First-principles data

gas-phase bond fission of SiH3(CF3) yielding SiH2(CF3) + H by ωB97M-V//ωB97X-D3(BJ) (remark: not checked against measurements) -> BDE(0 K) 3.98 eV
the gas-phase dissociation SiCl4(PMe3) → SiCl3(PMe3) + Cl by ωB97M-V//ωB97X-D3(BJ) (remark: not checked against measurements) -> BDE(0 K) 4.24 eV
the gas-phase dissociation SnClI2 → SnI2 + Cl by ωB97M-V//ωB97X-D3(BJ) (remark: not checked against measurements) -> BDE(0 K) 2.14 eV
gas-phase dissociation C6F12O → i-C3F7 + CF3CF2CO, parent molecule: perfluoro(2-methyl-3-pentanone) by r2SCAN-D4//ωB97X-D3(BJ) (remark: not checked against measurements) -> BDE(0 K) 2.97 eV
gas-phase bond fission of RuI2(CO)3 yielding RuI(CO)3 + I by ωB97M-V//ωB97X-D3(BJ) (remark: not checked against measurements) -> BDE(0 K) 1.85 eV
gas-phase bond fission of SiF2BrI yielding SiFBrI + F by r2SCAN-D4//ωB97X-D3(BJ) (remark: not checked against measurements) -> BDE(0 K) 6.36 eV
gas-phase dissociation Zn(NMe2)2 → Zn(NMe2) + NMe2 by PBE0-D3(BJ)//ωB97X-D3(BJ) (remark: not checked against measurements) -> BDE(0 K) 2.81 eV
the gas-phase dissociation ReO2(NH2) → ReO2 + NH2 by PBE0-D3(BJ)//ωB97X-D3(BJ) (remark: not checked against measurements) -> BDE(0 K) 4.56 eV
gas-phase dissociation Hf(NMe2)3(OEt) → Hf(NMe2)2(OEt) + NMe2 by r2SCAN-D4//ωB97X-D3(BJ) (remark: not checked against measurements) -> BDE(0 K) 3.82 eV
gas-phase dissociation In(OEt)3 → In(OEt)2 + OEt by r2SCAN-D4//ωB97X-D3(BJ) (remark: not checked against measurements; a structure keeps a stray imaginary mode) -> BDE(0 K) 2.62 eV
gas-phase dissociation LiMe → Li + CH3 by ωB97M-V//ωB97X-D3(BJ) (remark: not checked against measurements) -> BDE(0 K) 2.12 eV
the gas-phase dissociation AlMePh → AlMe + Ph by B2GP-PLYP-D3(BJ)//ωB97X-D3(BJ) (remark: not checked against measurements) -> BDE(0 K) 2.42 eV
the gas-phase dissociation GaO(OH) → Ga(OH) + O by r2SCAN-D4//ωB97X-D3(BJ) (remark: not checked against measurements) -> BDE(0 K) 3.38 eV
the gas-phase dissociation CHF2CH2 → C2H3F + F, parent molecule: 2,2-difluoroethyl radical by ωB97M-V//ωB97X-D3(BJ) (remark: not checked against measurements) -> BDE(0 K) 2.27 eV
gas-phase bond fission of FSO3H yielding SO2(OH) + F, parent molecule: fluorosulfonic acid by ωB97M-V//ωB97X-D3(BJ) (remark: not checked against measurements) -> BDE(0 K) 4.57 eV
the gas-phase dissociation SeH(SH) → Se(SH) + H by ωB97M-V//ωB97X-D3(BJ) (remark: not checked against measurements) -> BDE(0 K) 2.83 eV